Computed values

Compound & Symmetry & System & Method & Remark & Result \\
\hline
polar orthorhombic (Pca21) ZrO₂ with Ti on 6.25% of the cation sites & - & (001) film at +1% biaxial strain, one quasi-random Zr30Ti2O64 cell, uniform polarization reversal with oxygen crossing the cation planes, through Pbcm & DFT-LDA & the same calculation in r2SCAN+rVV10 missed its lab check; real films switch at far lower fields & intrinsic coercive field from the path's steepest slope (forward) 13.5 MV/cm; intrinsic coercive field from the path's steepest slope (backward) 13.5 MV/cm \\
CH₂OH* → CHOH* + H* on Ru(0001) & - & - & harmonic transition-state theory on r²SCAN+rVV10//rev-vdW-DF2 & the same calculation in rev-vdW-DF2 missed its lab check on barriers & log10 of the forward rate constant in s⁻¹ (200 °C) 11.1; log10 of the forward rate constant in s⁻¹ (300 °C) 11.5; log10 of the forward rate constant in s⁻¹ (400 °C) 11.7; log10 of the backward rate constant in s⁻¹ (300 °C, per site at unit coverages) 8.1 \\
gas-phase dissociative electron attachment e⁻ + Mo(O)Et → MoO⁻ + C2H5 & - & - & B2GP-PLYP-D3(BJ)//ωB97X-D3(BJ) & not checked against measurements; a ground state's spin is unsure & thermochemical threshold energy at 0 K 1.69 eV \\
gas-phase dissociative electron attachment e⁻ + SiF(NMe2)2 → Si(NMe2)2 + F⁻ & - & - & B2GP-PLYP-D3(BJ)//ωB97X-D3(BJ) & not checked against measurements & thermochemical threshold energy at 0 K 1.31 eV \\
clean InP(110) & - & reaction SiH4(g) → SiH3* + H* (dissociative adsorption; SiH3 goes to the P atom and H to the In atom) at two bonded surface atoms (bare In and bare P), 1.47 nm² cell & r²SCAN+rVV10 & charges from the smooth valence density & Bader charge of the reacting P atom at the transition state -0.97 e; Bader charge of the reacting In atom at the transition state 0.93 e; Bader charge of the reacting Si atom at the transition state 2.44 e; Bader charge of the reacting H atom at the transition state -0.57 e \\
amorphous In-Ga-Zn oxide (In:Ga:Zn = 1:1:2) & - & Zn atom (neighbours O at 1.90, 2.03 and 2.03 Å; H at 1.68 Å; nearest metal In at 2.84 Å; 1.68 Å from the defect) at interstitial H (charge -1; as H on metal; nearest metals Zn at 1.7 Å, In at 2.0 Å, Zn at 2.5 Å, Ga at 3.1 Å and Zn at 3.1 Å) & r²SCAN ΔSCF & not checked against measurements; a learned potential made the glass; usually not the lowest form at this charge; without the cell's charged background, about 0.2 eV higher per unit of positive charge & core-level Zn 2p binding-energy shift (relative to its element's mean in the defect-free film) -0.13 eV \\
NH₂/NH-terminated β-Si₃N₄(0001) (6.0 NH₂ nm⁻², 6.0 NH nm⁻²) & - & reaction Hf-N-H* + SiH2I2 → Hf-N-SiH2I* + HI (next cycle's ligand exchange; following N-H* + HfCl4 → N-HfCl3* + HCl and then N-HfCl3* + NH3 → N-HfCl2(NH2)* + HCl and then N-HfCl2(NH2)* + NH3 → N-HfCl(NH2)2* + HCl and then N-HfCl(NH2)2* + NH3 → N-Hf(NH2)3* + HCl; the grafted Hf is bonded to one N and two NH2 of the surface), 1.50 nm² cell & HSE06-D3(BJ)//r²SCAN+rVV10 & r2SCAN+rVV10 missed its lab check on barriers; a higher saddle may lie on the way & activation barrier (from the adsorbed state) 1.71 eV; transition-state energy (relative to the separated reactants) -0.50 eV; reverse barrier (from the adsorbed products) 2.07 eV; overall barrier (largest rise from any state to a later one, desorption included) 2.11 eV \\
reaction SiH4* + I* → SiH3* + HI* on Si-terminated ZrSi2(021) (axes c < a < b) & - & - & harmonic transition-state theory on r²SCAN+rVV10//rev-vdW-DF2 & the same calculation in rev-vdW-DF2 missed its lab check on barriers & log10 of the forward rate constant in s⁻¹ (200 °C, per site at unit coverages) -4.9; log10 of the forward rate constant in s⁻¹ (300 °C, per site at unit coverages) -2.0; log10 of the forward rate constant in s⁻¹ (400 °C, per site at unit coverages) 0.0; log10 of the backward rate constant in s⁻¹ (300 °C, per site at unit coverages) 3.8 \\
Si & - & Te-vacancy complex, charge +1, spin 1/2, about Cs symmetry, nucleus: Si with 4 Si at 2.35 to 2.36 Å, 3.83 Å from the atom with the most spin, mean of 2 alike & HSE06 hybrid DFT & the isotropic part lacks core polarization & principal ²⁹Si hyperfine value (smallest in size) -21.3 MHz; principal ²⁹Si hyperfine value (middle in size) -22.2 MHz; principal ²⁹Si hyperfine value (largest in size) -36.8 MHz \\
the gas-phase reaction CoCp(CO)2 + NH3 → Co(NH2)(CO)2 + CpH & - & - & ωB97M-V//PBE0-D3(BJ) & not checked against measurements; unsure, as CCSD(T) disagrees; a ground state's spin is unsure & reaction enthalpy at 298 K 171.6 kJ/mol; Gibbs energy of reaction at 298 K and 1 bar 152 kJ/mol; Gibbs energy of reaction at 500 K and 1 bar 138 kJ/mol; Gibbs energy of reaction at 700 K and 1 bar 124 kJ/mol \\
amorphous InGaZnO4 of low density (4.75 g/cm³) & - & 11 non-hydroxyl O atoms (those within 4 Å of the defect) at an O vacancy holding two H (charge +2; as one H on metal and a hydroxyl; the missing O was bonded to 2 In and 1 Ga; nearest metals Ga at 1.7 Å, In at 2.0 Å, In at 2.3 Å, In at 3.6 Å and Zn at 4.6 Å) & r2SCAN meta-GGA & not checked against measurements; a learned potential made the glass; without the cell's charged background, about 0.2 eV higher per unit of positive charge & mean initial-state O 1s binding-energy shift (relative to the same atoms without the defect) 0.32 eV \\
cubic perovskite O₃SrTi & - & Ru interstitial & DD-RSH-CAM & - & distance from the Ru atom to its nearest neighbour, O (charge +4) 1.88 Å; distance from the Ru atom to its nearest neighbour, O (charge +3) 1.91 Å; distance from the Ru atom to its nearest neighbour, O (charge +2) 1.99 Å; distance from the Ru atom to its nearest neighbour, O (charge +1) 2.00 Å; distance from the Ru atom to its nearest neighbour, O (charge 0) 2.09 Å \\
the Al adatom on Al-terminated CsCl-type NiAl(111) & - & ideal cut, lowest-energy termination & DFT (PBEsol) & the same calculation in r2SCAN missed its lab check on pure metals' adatoms; this ideal face wouldn't be stable in equilibrium & migration barrier 0.68 eV; activation energy of diffusion, formation plus migration (stoichiometric crystal at 300 °C) 1.17 eV \\
bare W(110) & - & surface W atom (bonded to 10 W, and to O and C of the adsorbate; 0.1 Å above the adsorbate-free surface's top heavy atom; one of 3 alike) beside reacted tricarbonyl(1,3-cyclohexadiene)ruthenium (split into C8H8O2Ru (on W) and CO (on W)), coverage 0.88 per nm² & r²SCAN+rVV10 & other products may be lower & shortest bond length W-W 2.71 Å; longest bond length W-W 3.21 Å; bond length W-O (to the adsorbate) 2.05 Å; bond length W-C (to the adsorbate) 2.32 Å \\
wurtzite GaN & P63mc & Ge on Ga's site next to a vacancy of Ga, charge +1, spin 3/2, about C1 symmetry & r²SCAN on HSE06 geometries & the ground state is unsure & net spin on all the Ga atoms -0.05 electrons; net spin on all the Ge atoms 0.00 electrons; net spin on all the N atoms 3.05 electrons \\
V_O with added S near the a-HfO₂/a-InGaZn₄O₇ interface & - & 0.6 Å into the amorphous InGaZn4O7 from interface 1 & HSE06 hybrid DFT & one site in one model; a nearby site is lower; a lower state of another sort isn't counted; includes a wider rearrangement of the stack; a lower structure may be missing; not checked against measurements & passivation reaction energy (negative if exothermic) exchanging atoms with orthorhombic S8 (Fermi level at mid-gap of amorphous InGaZn4O7) -1.59 eV; passivation reaction energy (negative if exothermic) from H2S, releasing H2 (Fermi level at mid-gap of amorphous InGaZn4O7) -1.16 eV \\
gas-phase dissociative electron attachment e⁻ + SiF2(NMe2) → SiF2 + NMe2⁻ & - & - & B2GP-PLYP-D3(BJ)//ωB97X-D3(BJ) & not checked against measurements & thermochemical threshold energy at 0 K 1.65 eV \\
TeZr₃ & I4̄ & r2SCAN structure & PBEsol + Boltzmann transport with a constant mean free path & the same calculation in r2SCAN missed its lab check & ordinary weak-field Hall coefficient at 295 K (negative if electron-like) (field along a) -6.33 ×10⁻¹⁰ m³/C; ordinary weak-field Hall coefficient at 295 K (negative if electron-like) (field along c) 4.71 ×10⁻¹⁰ m³/C; ordinary weak-field Hall coefficient at 295 K (negative if electron-like) (averaged over directions) -2.65 ×10⁻¹⁰ m³/C \\
Σ5 (210)[001] symmetric tilt CSL boundary in L1₂ Al₃Sc with Al substituted by Sc & - & substituting for Al 3.9 Å from the boundary plane, one antisite atom per 1.12 nm² & r2SCAN meta-GGA & not checked against measurements & segregation energy from a substitutional site in bulk Al3Sc (negative if bound) -0.32 eV \\
calcium- and titanium-codoped wurtzite GaN, with 16.7% and 16.7% of cation sites occupied, respectively & - & stress-free, one quasi-random Ga32Ca8Ti8N48 cell & HSE06 hybrid DFT & not checked against measurements & longitudinal sound speed along c at open circuit 7.08 km/s \\
BN & F-43m & As on N's site, charge +2, no free-carrier scattering, 1e20 defects/cm³ & HSE06 (partly with r²SCAN force constants) + T-matrix and Boltzmann transport & the same calculation in r2SCAN missed its lab check on dopants that give free carriers; the defect's scattering is probably a little low; rough, as its electronic state depends on the k-points; the force constants are rough & lattice thermal conductivity at 300 K (with only the defect's force-constant change) 354 W/(m K) \\
interstitial H in amorphous In-Zn oxide (In:Zn = 2:1) & - & 168-atom sample no. 6, Fermi level at the conduction band minimum, against ½H2 & DD-PBE0 & a learned potential made the glass; the activation energy is too high, to judge by measurements & lowest formation energy plus long-range migration barrier (charge +1) 0.10 eV \\
free-standing (101) slab of tetragonal (P42/nmc) HfO₂ with 6 cation layers & - & indexed on a 3.6 × 3.6 × 5.2 Å cell, bare, doped with 2 Sm for Hf and 1 O vacancy per 45 Å² cell, dopants in the middle layers & one-shot HSE06 on r²SCAN+rVV10 orbitals and geometries & not checked against measurements; the doped film is only metastable & solution energy (taking up bixbyite Sm2O3 and giving off monoclinic HfO2) -0.206 eV per Sm \\
non-crystalline Al₂O₃ with 7.2 surface OH groups per square nanometer & - & reaction O-H* + HBpin → O-B(pin)* + H2 (HBpin = pinacolborane), 1.11 nm² cell, gas at 10 Pa & transition-state theory on optB88-vdW//r²SCAN+rVV10 & r2SCAN+rVV10 missed its lab check on sticking probabilities; a higher saddle may lie on the way; includes a surface proton's move; one patch of a glass that a learned potential made; other bonds change too; the slab has a lower form & Arrhenius activation energy of the reaction from the adsorbed state (250 °C) 0.73 eV; log10 of the rate constant of the reaction from the adsorbed state in s⁻¹ (250 °C) 5.6 \\
beryllium- and tin-codoped wurtzite GaN, with 12.5% and 12.5% of cation sites occupied, respectively & - & stress-free, one quasi-random Ga36Be6Sn6N48 cell & HSE06 hybrid DFT & not checked against measurements & electromechanical coupling kt² 2.0 % \\
Mo(CH₂CHCH₂)(CO)* dissociation into Mo(CO)* and CH₂CHCH₂* on Mo(321) & - & - & rev-vdW-DF2 & this method missed its lab check & activation barrier from the adsorbed reactant 0.57 eV \\
H-terminated Si(001)-(2×1) apart from the reaction site, with one subsurface As atom directly below the reaction site & - & reaction Cl* + H* → HCl(g) (recombinative desorption) at the two atoms of one dimer (Si-Cl and Si-H), 2.36 nm² cell & RPBE//r²SCAN+rVV10 & not checked against measurements; its electronic state is in doubt & reaction energy (to the separated products) 1.64 eV; desorption energy of the gaseous product -0.05 eV \\
Zn(C₂H₅)(acac)(ads) on Ir(111) & - & acac: acetylacetonate & optB88-vdW//rev-vdW-DF2 & the same calculation in rev-vdW-DF2 missed its lab check on binding energies & harmonic free energy of adsorption at 10 Pa (200 °C) -0.91 eV; harmonic free energy of adsorption at 10 Pa (300 °C) -0.57 eV; harmonic free energy of adsorption at 10 Pa (400 °C) -0.23 eV \\
α-quartz O₂Si & P3₂21 & complex formed by the F interstitial and the H interstitial, net spin 1 μB at charge +1 and 0 μB at charge 0, in a metastable form at charge +1 & HISS & such values missed their lab check & vertical emission energy if radiative (electron capture at charge +1) 6.59 eV; vertical photoionization energy (hole release from charge +1) 2.38 eV \\
CuAu-ordered GaAlAs2 & P-4m2 & Ba on Ga's site, an ordered alloy & DD-RSH-CAM & a charge may not be stable; this method missed its lab check & transition level above valence band (+1/0) 0.29 eV; transition level below conduction band (+1/0) 1.74 eV; transition level above valence band (0/-1) 0.77 eV; transition level below conduction band (0/-1) 1.26 eV \\
baddeleyite-type HfO₂ & - & Si diffusing interstitially, path: the lowest for long-range travel within one plane, charge +4 & r2SCAN meta-GGA & not checked against measurements & migration barrier at a hydrostatic volume change of -1.5% 2.263 eV; migration barrier at a hydrostatic volume change of +1.5% 2.446 eV; migration barrier at -2% biaxial strain in the (001) plane 2.522 eV; migration barrier at +2% biaxial strain in the (001) plane 2.159 eV; migration barrier at -1% strain under uniaxial stress along [100] 2.219 eV; migration barrier at +1% strain under uniaxial stress along [100] 2.503 eV \\
CoSi & P213 & Ar on Si's site & RPBE & not checked against measurements; it's magnetic in only some functionals & formation energy relative to that of Ar's most stable site (extreme Co-rich limit, where a native defect costs no energy) 0.00 eV; formation energy relative to that of Ar's most stable site (extreme Si-rich limit, where a native defect costs no energy) 0.57 eV; formation energy relative to that of Ar's most stable site (chemical potentials midway between their two extremes) 0.00 eV \\